When tausonite (SrTiO3) (+2% biaxial strain in the (110) plane) is calculated with rigid-ion Morse (force field), the energy relative to the unstrained cell is 10.19 meV/atom and the mean in-plane stress, positive in tension is 6.556 GPa. We ran DFT (LDA) on La2ScV (Pmm2) and found that its volume is 24.0 Å³ per atom.